Computed values

crystal; system; theory; remark; min E_seg vs. substitutional solute in bulk Ru (E_seg < 0: segregation favored) [eV]
Si at the symmetric [1-100] tilt grain boundary with (11-23) boundary plane in hcp Ru; solute coverage of one atom per 0.83 nm²; RPBE; the same calculation in r2SCAN missed its lab check; -0.97